| Compound | Space group | Theory | Result |
|---|---|---|---|
| Sr₂HfSe₄ | Pbam | r²SCAN+rVV10 | E_form -1.99 eV/atom |
| Os2Ga5Si | Fmmm | r2SCAN | average volume per atom 17.5 Å³ per atom |
| HgCo₃Si₄O₁₁Cl₂ | Cm | r²SCAN+U+rVV10 | E_form -2.17 eV/atom |
| Mn₄TiN₅ | I4/m | r2SCAN | mass density 5.95 g/cm³; energy above the lowest-energy combination of other phases 26 meV per atom; E_coh 4.99 eV/atom; DOS at the Fermi level 0.33 per eV per atom |